Simulation summary

Compound	Symmetry	Theory	Result
SbSF	#36	HSE06	calculated lowest direct bandgap 2.11 eV
Se2S3Cl2	C2	r²SCAN+D4	calculated lowest direct bandgap 2.48 eV
defect chalcopyrite mercury gallium telluride	#82	r²SCAN	ΔHf -0.37 eV atom⁻¹
PbBiVO5	P-1	HSE06	calculated lowest direct bandgap 4.06 eV
TlYTe2	R-3m	DD-r²SCANH with spin-orbit coupling	calculated band gap 1.14 eV
iron vanadate-IV	-	r²SCAN	net magnetic moment μ 0.00 Bohr magnetons per atom
Ga3Ni4Co2Ta3	#139	r²SCAN	mass per unit volume 11.75 g/cm3; cohesive energy (E_coh) 5.40 eV atom⁻¹; total DOS at the Fermi energy 0.26 per eV per atom
MgVO5P	#15	PBE	mass per unit volume 3.43 g/cm3; decomposition energy ΔEd (compound minus competing phases) 43 meV atom⁻¹; cohesive energy (E_coh) 5.65 eV atom⁻¹